optB88-vdW run on Ti8Al4CN3 [P-3m1] finished: N(E) within ~0.4 eV of EF = 0.451 states/eV per atom